Computed values

Task: estimate the one-shot HSE06 on r²SCAN+rVV10 orbitals and geometries result for an unsupported (001) nanosheet comprising 6 cationic layers of antipolar Pbca-ZrO2 (indexed on a 10.1 × 5.3 × 5.1 Å cell, bare, doped with 2 N for O and 1 O vacancy per 53 Å² cell, dopants in the second cation layer) (remark: not checked against measurements; includes a lasting rearrangement of the host; includes a move of the O vacancy to the surface).
Answer: E_sol (NH3 in, H2O out) 2.344 eV per N